DFT results

1. ordered Hg0.2Zn0.8S0.4Te0.6 (Cm, No. 8), -1.5% biaxial strain in the (001) plane: r2SCAN meta-GGA me* 0.12 m0
2. Cs2UO4 (I4/mmm, No. 139): HSE06 hybrid DFT calculated direct band gap 3.841 eV
3. TiIr2Al (Fm-3m, No. 225): LDA (VWN) DOS near EF (about ±0.2 eV) 1.234 states/eV per atom, average Fermi velocity 2.108 10⁵ m/s
4. In6NSb2PAs2 (Cm, No. 8), +2.4% biaxial strain in the (001) plane: DFT-LDA DOS near EF (about ±0.4 eV) 0.150 states/eV per atom